First-principles data

At the r2SCAN level, rutile GeO2 (P42/mnm) with Sb on 4.17% of the Ge sites (1.5×10²¹ cm⁻³) (periodic array of neutral dopants, at the undoped r2SCAN lattice, no spin-orbit coupling) (remark: not checked against measurements; the Fermi level is uncertain) shows a Fermi level above the conduction band edge of 1.269 eV. At the r2SCAN level, tin-doped α-Ga2O3 (R-3c), 3.12% Ga-site substitution, 1.3×10²¹ cm⁻³ (periodic array of neutral dopants, at the undoped r2SCAN lattice, no spin-orbit coupling) (remark: not checked against measurements) shows a Fermi level above the conduction band edge of 1.251 eV. According to TASK on r2SCAN geometries, rutile GeO2 (P42/mnm) with a 2.08% Cl fraction on the O sublattice (1.5×10²¹ cm⁻³) (periodic array of neutral dopants, at the undoped r2SCAN lattice, no spin-orbit coupling) (remark: not checked against measurements) has a Fermi level above the conduction band edge (undoped host with as many electrons in rigid bands) of 1.215 eV and a density of states at the Fermi level (undoped host with as many electrons in rigid bands) of 2.4e+21 per eV per cm³. At the r2SCAN level, Si3Ge (P-4m2) doped with bismuth to 1.9×10²⁰ cm⁻³ (1.56% of the germanium sites) (ordered alloy, periodic array of neutral dopants, at the undoped r2SCAN lattice, no spin-orbit coupling) (remark: not checked against measurements; the sampled k-points may miss some valleys) shows a Fermi level above the conduction band edge of 0.236 eV. According to TASK on r2SCAN geometries, In2O3:Cl (Ia-3, [Cl] = 4.8×10²⁰ cm⁻³, 1.04% of O sites) (periodic array of neutral dopants, at the undoped r2SCAN lattice, no spin-orbit coupling) (remark: not checked against measurements) has a Fermi level above the conduction band edge of 0.757 eV. According to TASK on r2SCAN geometries, R3m-structured InGaZnO4 with 4.9×10²⁰ Ta atoms per cubic centimeter in place of 4% of its Ga atoms (crystal with Ga and Zn in separate layers, periodic array of neutral dopants, at the undoped r2SCAN lattice, no spin-orbit coupling) (remark: not checked against measurements) has a Fermi level above the conduction band edge (undoped host with as many electrons in jellium) of 1.061 eV. At the TASK on r2SCAN geometries level, Al-site-doped AlP (F-43m) with 3.8×10²⁰ Si atoms per cm³ (1.56% of that sublattice) (periodic array of neutral dopants, at the undoped r2SCAN lattice, no spin-orbit coupling) (remark: not checked against measurements) shows a Fermi level above the conduction band edge of 0.229 eV. At the LAK on r2SCAN geometries level, Ce-doped Zn2SnO4 (P4122) with 3.12% of the Zn sites substituted (7.7×10²⁰ cm⁻³) (periodic array of neutral dopants, site beside 4 O, at the undoped r2SCAN lattice, no spin-orbit coupling) (remark: not checked against measurements; the relaxation didn't fully converge) shows a Fermi level above the conduction band edge (undoped host with as many electrons in jellium) of 0.947 eV. According to TASK on r2SCAN+rVV10 geometries, Cl_S-doped HfS2 (P-3m1) at 1.04% site fraction, 3.1×10²⁰ Cl/cm³ (bulk layered crystal, periodic array of neutral dopants, at the undoped r2SCAN+rVV10 lattice, no spin-orbit coupling) (remark: not checked against measurements) has a Fermi level above the conduction band edge (undoped host with as many electrons in jellium) of 0.074 eV. According to TASK on r2SCAN geometries, Zn2SnO4 (P4122) with 6.25% of the Zn sites occupied by Zr (1.5×10²¹ cm⁻³) (periodic array of neutral dopants, site beside 6 O, at the undoped r2SCAN lattice, site symmetry 2, no spin-orbit coupling) (remark: not checked against measurements; another form is close in energy, and other methods may prefer it) has a Fermi level above the conduction band edge (undoped host with as many electrons in jellium) of 1.841 eV. According to r2SCAN, CdSe:I (wurtzite, P63mc) with I_Se on 6.25% of the Se sublattice, 1.1×10²¹ cm⁻³ (periodic array of neutral dopants, at the undoped r2SCAN+rVV10 lattice, no spin-orbit coupling) (remark: not checked against measurements) has a Fermi level above the conduction band edge of 1.471 eV. At the r2SCAN level, InAlP2(P-4m2):Te_P 3.12%, 6.8×10²⁰ cm⁻³ (ordered alloy, periodic array of neutral dopants, at the undoped r2SCAN lattice, no spin-orbit coupling) (remark: not checked against measurements) shows a Fermi level above the conduction band edge (undoped host with as many electrons in rigid bands) of 0.264 eV and a density of states at the Fermi level (undoped host with as many electrons in rigid bands) of 4.8e+21 per eV per cm³. At the LAK on r2SCAN geometries level, As-site-doped AlAs (F-43m) with 3.4×10²⁰ Te atoms per cm³ (1.56% of that sublattice) (periodic array of neutral dopants, at the undoped r2SCAN lattice, no spin-orbit coupling) (remark: not checked against measurements) shows a Fermi level above the conduction band edge of 0.191 eV. According to r2SCAN, ZnO (P63mc) with As on 6.25% of the Zn sites (2.6×10²¹ cm⁻³) (periodic array of neutral dopants, at the undoped r2SCAN lattice, site symmetry m, no spin-orbit coupling) (remark: not checked against measurements) has a Fermi level above the conduction band edge (undoped host with as many electrons in jellium) of 1.785 eV. At the HSE06 on r2SCAN geometries level, cubic SiC (3C, F-43m) with 6.25% of the carbon atoms replaced by selenium (3.0×10²¹ cm⁻³) (periodic array of neutral dopants, at the undoped r2SCAN lattice, no spin-orbit coupling) (remark: not checked against measurements) shows a Fermi level above the conduction band edge (undoped host with as many electrons in jellium) of 1.521 eV. At the LAK on r2SCAN geometries level, hexagonal GaN (P63mc) with Hf substituting for 2.78% of the Ga atoms (1.2×10²¹ cm⁻³) (periodic array of neutral dopants, at the undoped r2SCAN lattice, no spin-orbit coupling) (remark: not checked against measurements) shows a Fermi level above the conduction band edge (undoped host with as many electrons in rigid bands) of 1.299 eV and a density of states at the Fermi level (undoped host with as many electrons in rigid bands) of 2e+21 per eV per cm³. At the r2SCAN level, B-site-doped BP (F-43m) with 6.7×10²⁰ Sn atoms per cm³ (1.56% of that sublattice) (periodic array of neutral dopants, at the undoped r2SCAN lattice, no spin-orbit coupling) (remark: not checked against measurements) shows a Fermi level above the conduction band edge (undoped host with as many electrons in jellium) of 0.193 eV. At the r2SCAN level, In2O3:Si (Ia-3, [Si] = 4.8×10²⁰ cm⁻³, 1.56% of In sites) (periodic array of neutral dopants, site beside 6 O, at the undoped r2SCAN lattice, site symmetry -3, no spin-orbit coupling) (remark: not checked against measurements; another form is close in energy, and other methods may prefer it) shows a Fermi level above the conduction band edge (undoped host with as many electrons in rigid bands) of 0.845 eV and a density of states at the Fermi level (undoped host with as many electrons in rigid bands) of 1.1e+21 per eV per cm³. According to HSE06 on r2SCAN geometries, F-43m BAs with [S_As] = 1.1×10²¹ cm⁻³ (3.12% of As sites) (periodic array of neutral dopants, at the undoped r2SCAN lattice, no spin-orbit coupling) (remark: not checked against measurements) has a Fermi level above the conduction band edge (undoped host with as many electrons in rigid bands) of 0.307 eV and a density of states at the Fermi level (undoped host with as many electrons in rigid bands) of 6.7e+21 per eV per cm³. According to LAK on r2SCAN geometries, hexagonal GaN (P63mc) with Zr substituting for 6.25% of the Ga atoms (2.7×10²¹ cm⁻³) (periodic array of neutral dopants, at the undoped r2SCAN lattice, no spin-orbit coupling) (remark: not checked against measurements; dopant states pin the Fermi level, so the carrier count is an estimate) has a Fermi level above the conduction band edge of 1.457 eV. At the LAK on r2SCAN geometries level, CdSe:Br (wurtzite, P63mc) with Br_Se on 6.25% of the Se sublattice, 1.1×10²¹ cm⁻³ (periodic array of neutral dopants, at the undoped r2SCAN+rVV10 lattice, no spin-orbit coupling) (remark: not checked against measurements) shows a Fermi level above the conduction band edge of 1.374 eV. According to LAK on r2SCAN geometries, MgZnO2 (Pmc21) with Ta on 6.25% of the Mg sites (1.3×10²¹ cm⁻³) (ordered alloy, periodic array of neutral dopants, at the undoped r2SCAN lattice, site symmetry 1, no spin-orbit coupling) (remark: not checked against measurements; another form is close in energy, and other methods may prefer it) has a Fermi level above the conduction band edge (undoped host with as many electrons in rigid bands) of 1.084 eV and a density of states at the Fermi level (undoped host with as many electrons in rigid bands) of 2.3e+21 per eV per cm³. At the TASK on r2SCAN geometries level, Si3Ge (P-4m2) doped with antimony to 1.9×10²⁰ cm⁻³ (1.56% of the germanium sites) (ordered alloy, periodic array of neutral dopants, at the undoped r2SCAN lattice, no spin-orbit coupling) (remark: not checked against measurements; the sampled k-points may miss some valleys) shows a Fermi level above the conduction band edge of 0.277 eV. According to LAK on r2SCAN geometries, CdS:Br (wurtzite, P6₃mc) with Br replacing 1.39% of the S atoms (2.8×10²⁰ cm⁻³) (periodic array of neutral dopants, at the undoped r2SCAN+rVV10 lattice, no spin-orbit coupling) (remark: not checked against measurements) has a Fermi level above the conduction band edge of 0.620 eV.